Simulation summary

crystal; symmetry; system; functional; result; lab value
CdZnO2; P-4m2; -; revPBE+D3(BJ); calculated E_LUMO − E_HOMO 0.060 eV; -
Zn5Mg2O7; R3m; Al_Zn defect (site 5 of 5), 1 of 15 replaced; r2SCAN; calculated E_LUMO − E_HOMO 0.000 eV; -
ZrTi2S6; P-3m1; neutral Zr_Ti defect, simulation box of 36 atoms; PBE+D3(BJ); calculated E_LUMO − E_HOMO 0.000 eV; -
half-Heusler ScPtSb; F-43m; neutral Pt-on-Sc antisite, 24-atom cell; revPBE; calculated E_LUMO − E_HOMO 0.000 eV; -
4H-SnS2; P63mc; N substituting for S (site 1 of 2), 1 in 16; HSE06; "calculated E_LUMO − E_HOMO 1.536 eV; M_tot per cell 1 μ_B; largest local magnetic moment (spin contribution) 0.604 μ_B"; -
Hf2Sn2S7Te; Cm; Sc substituting for Hf, 1 in 4; WC; calculated E_LUMO − E_HOMO 0.000 eV; -
Bi6TeSe5; P3m1; P substituting for Se (site 4 of 5), 1 in 15; PBE+D3(BJ); calculated E_LUMO − E_HOMO 0.000 eV; -
gallium(III) arsenide; -; -; PBE; "calculated E_LUMO − E_HOMO 0.156 eV; calculated maximum bandgap in the neighbourhood of the Fermi energy 0.271 eV"; band gap 1.4 eV (zincblende)
InGaN2; P3m1; O substituting for N (site 5 of 6), 1 in 18; PBEsol; calculated E_LUMO − E_HOMO 0.000 eV; -
WMoO6; P4mm; N substituting for O (next to 1 W), 16.7% N; PBEsol; calculated E_LUMO − E_HOMO 0.000 eV; -
InAlSeTe; P3m1; Cd substituting for In (next to 1 Al and 3 Te), 1 in 8; HSE06; calculated E_LUMO − E_HOMO 0.000 eV; -
ordered Cd0.5Hg0.5S0.5Te0.5; R3m; Ag_Cd defect, 1 of 7 replaced; r2SCAN; calculated E_LUMO − E_HOMO 0.000 eV; -